{"formula": "Rb2LiScSb2", "sg": "P-4m2", "case": "temperature: 300", "xc": "PET-MAD, anharmonic (SCPH), static frequency at 300 K, on a structure that the potential relaxed and DFT didn't", "static frequency of the lowest Γ-point optical phonon at 300 K from SCPH with a machine-learned potential [1/cm]": 62}
{"formula": "calcium rhodium hydride (Ca2RhH6)", "sg": "No. 123", "xc": "r²SCAN", "mean atomic volume [Å3/atom]": 10}
{"formula": "yttrium phosphate", "sg": "No. 63", "xc": "r²SCAN", "magnetic moment per atom [Bohr magnetons per atom]": 0.0}
{"formula": "hafnium tungsten silicide (HfWSi)", "sg": "No. 189", "xc": "r²SCAN", "mean atomic volume [Å3/atom]": 16}
{"formula": "YSbSe", "sg": "No. 129", "xc": "r2SCAN+rVV10", "mean atomic volume [Å3/atom]": 25}
{"formula": "Y4CI5", "sg": "No. 12", "xc": "r2SCAN+rVV10", "density ρ [g cm⁻³]": 5.48, "energy relative to competing phases [meV per atom]": -15, "atomization energy per atom [eV atom⁻¹]": 4.56, "DOS at the Fermi level [per eV per atom]": 0.44}
{"formula": "Mg8Mo5Pd7", "sg": "P4/mmm", "case": "wavelength: 633, thickness: 10", "xc": "GGA-PBEsol", "minimum plasma energy over polarizations [eV]": 3.14, "ratio of the second-largest to the largest principal plasma energy": 1, "reflectance R at λ = 633 nm [%]": 66, "−ε′/ε″ (633 nm)": 0.64, "lightness in CIE L*a*b* colour space": 83, "CIELAB a*": 1}
{"formula": "intermetallic LuCuSn", "sg": "No. 186", "xc": "GGA-PBEsol", "electrical resistivity of a square nanowire 8 nm wide at 300 K [uOhm cm]": 46.8}
{"formula": "intermetallic Pd2Cu2Zn3Sn", "sg": "No. 166", "xc": "GGA-PBEsol", "density ρ [g cm⁻³]": 9.58, "DOS at the Fermi level [per eV per atom]": 0.30}
{"formula": "intermetallic NaLi5Sn2", "sg": "No. 123", "xc": "r²SCAN", "energy width ΔE of the transparent range above the lowest plasmon resonance [eV]": 0.50, "width of the hyperbolic energy window [eV]": 0.00, "C*": 52, "lightness in CIE L*a*b* colour space": 42, "CIELAB a*": 38, "b*": -37}
{"formula": "Na2CO3", "sg": "Cc", "experimental value": "Na2CO3 (C2/m): static permittivity = 8.4 (298 K, at 60 MHz)", "xc": "GGA-PBEsol", "total (electronic + ionic) dielectric constant": 7}
{"formula": "cesium sodium zinc telluride (CsNaZnTe2)", "sg": "No. 15", "xc": "r2SCAN+rVV10", "magnetic moment per atom [Bohr magnetons per atom]": 0.0}
{"formula": "copper beryllium gallium telluride (CuBeGaTe3)", "sg": "No. 20", "xc": "HSE", "mean atomic volume [Å3/atom]": 26}
{"formula": "Dy2Si2As", "sg": "No. 194", "xc": "PET-OMat", "isochoric thermal pressure coefficient γ_V (ML potential, 300 K) [MPa/K]": 3.28}
{"formula": "potassium gallium tin oxide (KGa5Sn8O16)", "sg": "No. 82", "case": "gap: G0W0, wavelength: 589, thickness: 500", "xc": "r2SCAN with independent particles and G0W0's gap", "spread of the absorption onset energy E_onset between polarisations [eV]": 0.17, "absorption coefficient at 589 nm [per μm]": 0.00, "high-frequency dielectric constant ε_∞ in the independent-particle approximation": 3.27, "Abbe number": 22.4}
{"formula": "potassium gold bromide (KAuBr3)", "sg": "No. 12", "xc": "r2SCAN+rVV10 with independent particles and HSE06's gap", "remark": "on HSE06's gap", "theoretical maximum solar cell efficiency for a film 30 nm thick [%]": 19.9, "absorption coefficient at 589 nm [per μm]": 32.43}